Simulation summary

| Formula | Space group | Theory | Volume [Å³ per atom] |
|---|---|---|---|
| ordered Si0.5Sn0.5 | P3m1, No. 156 | DFT (PBEsol) | 26.9 |
| N4 O3 Si3 Y2 | P-421m, No. 113 | MACE-MPA-0 (machine-learned potential) | 12.0 |